Calculated properties

When Nb substituting for Ta in TaTi3Si4 (Pmmm) (1 in 4) is calculated with LDA (remark: doubtful: it includes the strain energy of another functional's geometry), the substitution energy is -0.23 eV.
We ran PBEsol on cubic Laves phase Al2Sr and found that its density of states N(E) averaged over approximately E_F ± 0.4 eV is 0.504 states/eV per atom.
We ran PBEsol on N substituting for O (4-fold site) in SnSiO4 (Cmmm) (12.5% N) and found that its net spin magnetisation per cell is 1 μ_B and its largest single-site spin moment (m_max) is 0.585 μ_B.
We ran PBE on the (11-20) surface of TaSi2C2Sn (P3m1) (9.3 Å film) and found that its surface formation energy is 1.41 J/m2.